{"formula": "solid W(iPr-amd)(C5Me5)(NtBu)", "case": "molecular crystal, space group Pnma, 4 formula units per primitive cell", "xc": "r2SCAN+rVV10//rev-vdW-DF2", "remark": "the same calculation in rev-vdW-DF2 missed its lab check on differences between like compounds", "static sublimation energy without vibrational contributions [kJ/mol]": 134.1, "enthalpy of sublimation at 298 K, estimated as the static sublimation energy minus 2RT [kJ/mol]": 129.1}
{"formula": "solid Gd(C12H22NO2)3 (C12H22NO2 has SMILES CCC(C=C([O-])C(C)(C)C)=NCCOC)", "case": "molecular crystal, space group P-1, 2 formula units per primitive cell, hypothetical packing copied from the Nd analogue", "xc": "r2SCAN-D4//rev-vdW-DF2", "remark": "the same calculation in rev-vdW-DF2 missed its lab check on differences between like compounds", "static sublimation energy without vibrational contributions [kJ/mol]": 159.3, "enthalpy of sublimation at 298 K, estimated as the static sublimation energy minus 2RT [kJ/mol]": 154.3, "D4 dispersion correction to the static sublimation energy [kJ/mol]": 121.5}
{"formula": "solid Ti(C9H18N2O)2 (C9H18N2O has SMILES CC1(C)C[N-]CCOCC[N-]C1)", "case": "molecular crystal, space group P21/c, 4 formula units per primitive cell, hypothetical packing copied from the Zr analogue", "xc": "PBE0-D4//rev-vdW-DF2", "remark": "the same calculation in rev-vdW-DF2 missed its lab check on differences between like compounds", "static sublimation energy without vibrational contributions [kJ/mol]": 110.9, "enthalpy of sublimation at 298 K, estimated as the static sublimation energy minus 2RT [kJ/mol]": 106.0, "D4 dispersion correction to the static sublimation energy [kJ/mol]": 129.2}
{"formula": "sublimation Al2(C5H8N3)2(Me)4(s) → Al2(C5H8N3)2(Me)4(g) (C5H8N3 has SMILES C1CN2CC[N-]C2=N1)", "case": "molecular crystal, space group P-1, 2 formula units per primitive cell, an ordered model of a disordered crystal", "xc": "PBE0-D4//rev-vdW-DF2", "remark": "the same calculation in rev-vdW-DF2 missed its lab check on differences between like compounds", "static sublimation energy without vibrational contributions [kJ/mol]": 133.9, "enthalpy of sublimation at 298 K, estimated as the static sublimation energy minus 2RT [kJ/mol]": 129.0, "D4 dispersion correction to the static sublimation energy [kJ/mol]": 141.6}
{"formula": "solid Sr(C5Me5)2(C4H10O) (C4H10O has SMILES CCOCC)", "case": "molecular crystal, space group P212121, 4 formula units per primitive cell, an ordered model of a disordered crystal", "xc": "r2SCAN-D4//rev-vdW-DF2", "remark": "the same calculation in rev-vdW-DF2 missed its lab check on differences between like compounds", "static sublimation energy without vibrational contributions [kJ/mol]": 128.6, "enthalpy of sublimation at 298 K, estimated as the static sublimation energy minus 2RT [kJ/mol]": 123.7, "D4 dispersion correction to the static sublimation energy [kJ/mol]": 80.6}
{"formula": "sublimation In2(dmae)2(Me)4(s) → In2(dmae)2(Me)4(g)", "case": "molecular crystal, space group Pccn, 4 formula units per primitive cell", "xc": "r2SCAN+rVV10//rev-vdW-DF2", "remark": "the same calculation in rev-vdW-DF2 missed its lab check on differences between like compounds", "static sublimation energy without vibrational contributions [kJ/mol]": 127.2, "enthalpy of sublimation at 298 K, estimated as the static sublimation energy minus 2RT [kJ/mol]": 122.3}
{"formula": "volatilization of 2 formula units of crystalline Be(BH4)2 as one Be2B4H16 molecule", "case": "chain structure, space group I41cd, 8 formula units per primitive cell", "xc": "rev-vdW-DF2", "remark": "this method missed its lab check on differences between like compounds; this functional's sublimation energies depend on the pseudopotentials", "static sublimation energy without vibrational contributions [kJ/mol]": 113.5, "ΔH_sub(298 K) [kJ/mol]": 107.4}
{"formula": "solid Al(hfac)3", "case": "molecular crystal, space group P21/c, 4 formula units per primitive cell, hypothetical packing copied from the Cr analogue", "xc": "rev-vdW-DF2", "remark": "this method missed its lab check on differences between like compounds; this functional's sublimation energies depend on the pseudopotentials", "static sublimation energy without vibrational contributions [kJ/mol]": 121.3, "ΔH_sub(298 K) [kJ/mol]": 115.5, "cohesive energy of the crystal relative to unrelaxed molecules [kJ/mol]": 127.9, "intramolecular energy change on going from the crystal conformation to the relaxed gas-phase conformation [kJ/mol]": -6.6}
{"formula": "solid Rh(C5Me5)(cod)", "case": "molecular crystal, space group P21/c, 4 formula units per primitive cell, hypothetical packing copied from the Co analogue", "xc": "r2SCAN+rVV10//rev-vdW-DF2", "remark": "the same calculation in rev-vdW-DF2 missed its lab check on differences between like compounds", "static sublimation energy without vibrational contributions [kJ/mol]": 117.0, "ΔH_sub(298 K) [kJ/mol]": 111.9}
{"formula": "solid Zr(C9H18N2O)2 (C9H18N2O has SMILES CC1(C)C[N-]CCOCC[N-]C1)", "case": "molecular crystal, space group P21/c, 4 formula units per primitive cell", "xc": "r2SCAN+rVV10//rev-vdW-DF2", "remark": "the same calculation in rev-vdW-DF2 missed its lab check on differences between like compounds", "static sublimation energy without vibrational contributions [kJ/mol]": 152.8, "enthalpy of sublimation at 298 K, estimated as the static sublimation energy minus 2RT [kJ/mol]": 147.9}
{"formula": "the sublimation 2 ZnCl2(s) → Zn2Cl4(g)", "case": "framework structure, space group P21/c, 12 formula units per primitive cell", "xc": "rev-vdW-DF2", "remark": "this method missed its lab check on differences between like compounds; this functional's sublimation energies depend on the pseudopotentials", "static sublimation energy without vibrational contributions [kJ/mol]": 189.2, "ΔH_sub(298 K) [kJ/mol]": 184.3}
{"formula": "solid Ta(C5H10N)5 (C5H10N has SMILES C1CC[N-]CC1)", "case": "molecular crystal, space group P21/c, 4 formula units per primitive cell", "xc": "r2SCAN+rVV10//rev-vdW-DF2", "remark": "the same calculation in rev-vdW-DF2 missed its lab check on differences between like compounds", "static sublimation energy without vibrational contributions [kJ/mol]": 155.0, "enthalpy of sublimation at 298 K, estimated as the static sublimation energy minus 2RT [kJ/mol]": 150.1}
{"formula": "solid Ga(C8H19N2)Cl2 (C8H19N2 has SMILES CN(C)CC[N-]C(C)(C)C)", "case": "molecular crystal, space group P21, 2 formula units per primitive cell, hypothetical packing copied from the Al analogue", "xc": "r2SCAN-D4//rev-vdW-DF2", "remark": "the same calculation in rev-vdW-DF2 missed its lab check on differences between like compounds", "static sublimation energy without vibrational contributions [kJ/mol]": 109.5, "enthalpy of sublimation at 298 K, estimated as the static sublimation energy minus 2RT [kJ/mol]": 104.5, "D4 dispersion correction to the static sublimation energy [kJ/mol]": 55.8}
{"formula": "solid Sn(C12H28NP2Te2)2 (C12H28NP2Te2 has SMILES CC(C)P(=[Te])(N=P([Te-])(C(C)C)C(C)C)C(C)C)", "case": "molecular crystal, space group C2/c, 4 formula units per primitive cell", "xc": "rev-vdW-DF2", "remark": "this method missed its lab check on differences between like compounds; this functional's sublimation energies depend on the pseudopotentials", "static sublimation energy without vibrational contributions [kJ/mol]": 226.5, "enthalpy of sublimation at 298 K, estimated as the static sublimation energy minus 2RT [kJ/mol]": 221.6, "cohesive energy of the crystal relative to unrelaxed molecules [kJ/mol]": 256.6, "intramolecular energy change on going from the crystal conformation to the relaxed gas-phase conformation [kJ/mol]": -30.1}
{"formula": "sublimation Cu2(C10H17N2)2(s) → Cu2(C10H17N2)2(g) (C10H17N2 has SMILES CC1(C)CC2CC(C)(C)[N-]C2=N1)", "case": "molecular crystal, space group Pbca, 4 formula units per primitive cell", "xc": "r2SCAN-D4//rev-vdW-DF2", "remark": "the same calculation in rev-vdW-DF2 missed its lab check on differences between like compounds", "static sublimation energy without vibrational contributions [kJ/mol]": 143.4, "ΔH_sub(298 K) [kJ/mol]": 140.9, "D4 dispersion correction to the static sublimation energy [kJ/mol]": 92.4}
{"formula": "solid Gd(iPr-guan)3", "case": "molecular crystal, space group P-1, 2 formula units per primitive cell", "xc": "r2SCAN-D4//rev-vdW-DF2", "remark": "the same calculation in rev-vdW-DF2 missed its lab check on differences between like compounds", "static sublimation energy without vibrational contributions [kJ/mol]": 132.4, "ΔH_sub(298 K) [kJ/mol]": 129.1, "D4 dispersion correction to the static sublimation energy [kJ/mol]": 100.7}